r²SCAN predicts that Zr2PdAuCu2In2 (P-4m2, No. 115) (constrained to the Zr2PdNiCu2In2 lattice) has a density of electronic states g(E) within roughly 0.2 eV on either side of the Fermi level of 0.197 states/eV per atom.

r2SCAN+SOC gives V7Ge (Pm-3) a density of electronic states g(E) within roughly 0.2 eV on either side of the Fermi level of 0.872 states/eV per atom.

GGA-PBEsol gives TiRu3 (P63/mmc, No. 194) a density of electronic states g(E) within roughly 0.2 eV on either side of the Fermi level of 1.145 states/eV per atom, an isotropic shear modulus μ (Hill approximation) of 97.19 GPa, an E_Hill of 260.8 GPa, an elastic stiffness constant C11 of 390.9 GPa, an elastic stiffness constant C12 of 224.4 GPa and an elastic stiffness constant C13 of 195.8 GPa.

WC predicts that ordered Mg0.5Zn0.5Au (P4/mmm, No. 123) has a density of electronic states g(E) within roughly 0.2 eV on either side of the Fermi level of 0.255 states/eV per atom.

GGA-PBEsol predicts that Ca2N2F (C2/c, No. 15) has a density of electronic states g(E) within roughly 0.2 eV on either side of the Fermi level of 0.276 states/eV per atom.

r2SCAN+SOC predicts that SrAuSb (P-6m2, No. 187) has a density of electronic states g(E) within roughly 0.2 eV on either side of the Fermi level of 0.121 states/eV per atom.

GGA-PBEsol gives Ti2Pd2Cu2InAl (P-4m2) a density of electronic states g(E) within roughly 0.2 eV on either side of the Fermi level of 0.514 states/eV per atom, an isotropic shear modulus μ (Hill approximation) of 45.48 GPa, an E_Hill of 124.3 GPa, an elastic stiffness constant C11 of 249.4 GPa, an elastic stiffness constant C12 of 67.86 GPa and an elastic stiffness constant C13 of 146.6 GPa.

LDA gives ZrMoSi6 (P4/mmm, No. 123) a density of electronic states g(E) within roughly 0.2 eV on either side of the Fermi level of 0.668 states/eV per atom and a maximum local spin moment of 0.000 Bohr magnetons.

AM05 gives TiNb2V (F-43m) a density of electronic states g(E) within roughly 0.2 eV on either side of the Fermi level of 1.906 states/eV per atom and an average Fermi velocity of 3.544 10⁵ m/s.

r2SCAN+rVV10 gives Cu3Al (Immm, No. 71) (constrained to the Au3Al lattice) a density of electronic states g(E) within roughly 0.2 eV on either side of the Fermi level of 0.334 states/eV per atom and an average Fermi velocity of 9.029 10⁵ m/s.

GGA-PBEsol predicts that PdTe (P42/mmc) has a density of electronic states g(E) within roughly 0.2 eV on either side of the Fermi level of 0.161 states/eV per atom, an average Fermi velocity of 7.151 10⁵ m/s, a Drude plasma energy ħω_p averaged over directions of 2.780 eV, a basal-plane Drude plasma energy ħω_p of 2.603 eV, a Drude plasma energy ħω_p along the c axis of 3.105 eV and a mean ρ_0 × λ over crystal directions of 46.59 10⁻¹⁶ Ω m².

r²SCAN predicts that In4N3P (P3m1, No. 156) has a density of electronic states g(E) within roughly 0.2 eV on either side of the Fermi level of 0.076 states/eV per atom.

HLE17 gives BaIrGe (P4/nmm) (-1.5% biaxial strain in the (001) plane) a density of electronic states g(E) within roughly 0.2 eV on either side of the Fermi level of 0.786 states/eV per atom.

WC gives ScPd2Au (P4/mmm, No. 123) a density of electronic states g(E) within roughly 0.2 eV on either side of the Fermi level of 0.203 states/eV per atom and an average Fermi velocity of 3.770 10⁵ m/s.

LDA gives Cu2ThSb2 (P-3m1, No. 164) a density of electronic states g(E) within roughly 0.2 eV on either side of the Fermi level of 0.165 states/eV per atom, an isotropic shear modulus μ (Hill approximation) of 19.29 GPa, an E_Hill of 54.14 GPa, an elastic stiffness constant C11 of 181.2 GPa, an elastic stiffness constant C12 of 70.04 GPa and an elastic stiffness constant C13 of 51.88 GPa.

HISS predicts that Zr2ZnIn (I4/mmm, No. 139) has a density of electronic states g(E) within roughly 0.2 eV on either side of the Fermi level of 0.589 states/eV per atom and an average Fermi velocity of 4.728 10⁵ m/s.

LDA gives Sc2HfInC (P4/mmm, No. 123) a density of electronic states g(E) within roughly 0.2 eV on either side of the Fermi level of 0.400 states/eV per atom.

r²SCAN gives HfPd6Cd (P4/mmm, No. 123) (constrained to the HfPd6In lattice) a density of electronic states g(E) within roughly 0.2 eV on either side of the Fermi level of 0.659 states/eV per atom.

HSE06+D3(BJ) gives SnTe2 (R-3m, No. 166) a density of electronic states g(E) within roughly 0.2 eV on either side of the Fermi level of 0.285 states/eV per atom.

r²SCAN predicts that HfRu2B2 (I4/mmm, No. 139) has a density of electronic states g(E) within roughly 0.2 eV on either side of the Fermi level of 0.573 states/eV per atom.

r²SCAN predicts that L12 Ni3Si (under uniaxial strain of +1% in the [110] direction) has a density of electronic states g(E) within roughly 0.2 eV on either side of the Fermi level of 0.549 states/eV per atom, an average Fermi velocity of 1.578 10⁵ m/s, an E(ε) − E(0) of 0.982 meV atom⁻¹ and an applied uniaxial stress (σ > 0 for tension) of 3.017 GPa.

GGA-PBEsol predicts that ordered Sn0.25Ge0.75 (R3m, No. 160) (biaxially strained by +0.5% in the (0001) plane) has a density of electronic states g(E) within roughly 0.2 eV on either side of the Fermi level of 0.070 states/eV per atom, an E(ε) − E(0) of 0.453 meV atom⁻¹ and an average of the two in-plane principal stresses (tension taken as positive) of 0.648 GPa.

HSE12s predicts that Sc2NiAg (P4/mmm, No. 123) has a density of electronic states g(E) within roughly 0.2 eV on either side of the Fermi level of 0.577 states/eV per atom and an average Fermi velocity of 6.038 10⁵ m/s.

HSE predicts that WHfSi2 (P21/m, No. 11) has a density of electronic states g(E) within roughly 0.2 eV on either side of the Fermi level of 0.172 states/eV per atom.

BEEF-vdW predicts that Mo4AlC2As (P-6m2) (on the lattice of Nb4AlC2As) has a density of electronic states g(E) within roughly 0.2 eV on either side of the Fermi level of 0.705 states/eV per atom.

HSE gives Zn2SnPbSb4 (I-4) a density of electronic states g(E) within roughly 0.2 eV on either side of the Fermi level of 0.014 states/eV per atom.

LDA predicts that VPd2 (Cmcm, No. 63) (constrained to the VCu2 lattice) has a density of electronic states g(E) within roughly 0.2 eV on either side of the Fermi level of 0.877 states/eV per atom.

r2SCAN+D3(BJ) predicts that CdNSe3 (R-3, No. 148) has a density of electronic states g(E) within roughly 0.2 eV on either side of the Fermi level of 0.173 states/eV per atom.

HSEsol predicts that TaFePtPd (I-4m2, No. 119) (+2% equibiaxial strain in (001), other strain components zero) has a density of electronic states g(E) within roughly 0.2 eV on either side of the Fermi level of 0.412 states/eV per atom, a spin polarisation of the electronic states near the Fermi level of -22.58 %, a maximum local spin moment of 2.960 Bohr magnetons, an E(ε) − E(0) of 17.51 meV atom⁻¹ and an average of the two in-plane principal stresses (tension taken as positive) of 9.031 GPa.

N12 predicts that V7Al (Cmmm, No. 65) has a density of electronic states g(E) within roughly 0.2 eV on either side of the Fermi level of 1.340 states/eV per atom.

GGA-PBEsol predicts that Hf4W (I4/m) has a density of electronic states g(E) within roughly 0.2 eV on either side of the Fermi level of 1.218 states/eV per atom.

v2-sregTM predicts that AgPtNiZn (I-4m2, No. 119) has a density of electronic states g(E) within roughly 0.2 eV on either side of the Fermi level of 0.531 states/eV per atom and an average Fermi velocity of 5.621 10⁵ m/s.